[r2SCAN+rVV10] hexagonal thallium lanthanum selenide TlLaSe2 in P6_3/mmc: ΔEf = -1.64 eV/atom
[r2SCAN] orthorhombic lithium rhodium germanide Li4RhGe in Immm: total magnetic moment per atom = 0.00 μB per atom
[r2SCAN] tetragonal BCCoY in P4/nmm: ΔEf = -0.44 eV/atom
[phonons alone in PBEsol, at 300 K] C15 Bi2K: electron λ_mfp(300 K) = 5.5 nm